Computed values

KAgVF6 (space group #216) | PET-OMat-S (machine-learned potential) | lowest optical phonon at the zone centre (negative if imaginary) -52.32 cm⁻¹
Al3P2As (space group #44) | PET-OMat-S (machine-learned potential) | lowest optical phonon at the zone centre (negative if imaginary) 108.8 cm⁻¹
LaCuSbCl (space group #160) | PET-MAD-S 1.6 (machine-learned potential) | lowest optical phonon at the zone centre (negative if imaginary) 33.72 cm⁻¹
Ga4Al2SbAs5 (space group P3m1) | MACE-MPA-0 (machine-learned potential) | lowest optical phonon at the zone centre (negative if imaginary) 33.33 cm⁻¹
Mn3PtRu2Sb3 (space group #156) | PET-OMat-S (machine-learned potential) | lowest optical phonon at the zone centre (negative if imaginary) 27.91 cm⁻¹
GaAl2P3 (space group P3m1) | GGA-PBEsol | lowest optical phonon at the zone centre (negative if imaginary) 78.73 cm⁻¹ | mean electronic relative permittivity 9.061 | long-wavelength refractive index (mean over directions) 3.010 | birefringence (extraordinary less ordinary index) -0.014
CdZn2O3 (space group #44) | PET-MAD-S 1.6 (machine-learned potential) | lowest optical phonon at the zone centre (negative if imaginary) 79.63 cm⁻¹
SiGe5 (space group #119), pressure: 1.5 GPa | PET-OMAD-S (machine-learned potential) | lowest optical phonon at the zone centre (negative if imaginary) 72.57 cm⁻¹